DFT results

A neutral iridium-on-bismuth antisite in IrAgBi₂O₈ (P2/m, monoclinic) (periodic cell with 24 atoms) was studied in r2SCAN, where its DOS within ~0.4 eV of E$_{F}$ equals 0.510 states/eV per atom. Neutral W$_{Mo}$ in Mo$_{2}$S$_{8}$TiW (Imm2, #44) (24 atoms per supercell) was studied in SOGGA11, where its DOS within ~0.4 eV of E$_{F}$ equals 0.280 states/eV per atom. Within MS2, Ge$_{3}$Y$_{2}$ (C2/m, #12) is found to have a DOS within ~0.4 eV of E$_{F}$ of 0.365 states/eV per atom. Within PBEsol, HfRu$_{6}$Zn (P$\bar{6}$m2, #187) is found to have a DOS within ~0.4 eV of E$_{F}$ of 1.124 states/eV per atom, a Hill shear modulus of 84.77 GPa, an isotropic Young's modulus in the Voigt–Reuss–Hill (VRH) scheme of 229.1 GPa, an elastic constant C$_{11}$ of 360.0 GPa, an elastic constant C$_{12}$ of 200.2 GPa and an elastic constant C$_{13}$ of 188.1 GPa. Within PBEsol, neutral V$_{Y}$ (next to 12 Co, 3 Mg and 1 Y) in Co$_{8}$MgY$_{3}$ (R3m, #160) (36 atoms per supercell) is found to have a DOS within ~0.4 eV of E$_{F}$ of 1.225 states/eV per atom, a spin polarization P close to the Fermi level of -54.79 %, a total magnetic moment per cell of 26.61 μ_B and a maximum spin magnetic moment on a single atom of 1.391 μ_B. A neutral In-on-Sc antisite in ScInAl (P-6m2) (36-atom cell) was studied in r2SCAN, where its DOS within ~0.4 eV of E$_{F}$ equals 0.417 states/eV per atom. Within vdW-DF2, Co substituting for Pd (next to 6 Au, 2 Cr and 4 Pd) in CrPd3Au2 (P2/m) (1 in 12) is found to have a DOS within ~0.4 eV of E$_{F}$ of 0.858 states/eV per atom, a spin polarization P close to the Fermi level of -9.72 %, a total magnetic moment per cell of 1.877 μ_B and a maximum spin magnetic moment on a single atom of 3.172 μ_B. Within HSE12s, neutral Si$_{Co}$ in ThCr2Si2-type Co$_{2}$Si$_{2}$Sr (25 atoms per supercell) is found to have a DOS within ~0.4 eV of E$_{F}$ of 0.247 states/eV per atom. A neutral Zr vacancy in Zr2AgS4 (I41/amd) (28-atom cell) was studied in PBEsol, where its DOS within ~0.4 eV of E$_{F}$ equals 0.098 states/eV per atom. Mo$_{Zr}$ (7-fold site) in InPb$_{3}$Zr$_{5}$ (P6$_{3}$/mcm, #193) (1 out of 20) was studied in HSE06, where its DOS within ~0.4 eV of E$_{F}$ equals 0.486 states/eV per atom. Zn$_{Pd}$ (12-fold site) in GeInPd$_{5}$ (P4/mmm, #123) (1 out of 20) was studied in LDA, where its DOS within ~0.4 eV of E$_{F}$ equals 0.255 states/eV per atom. Within r2SCAN, a neutral Ca vacancy in CaLaZn (I4mm) (27-atom cell) is found to have a DOS within ~0.4 eV of E$_{F}$ of 1.012 states/eV per atom.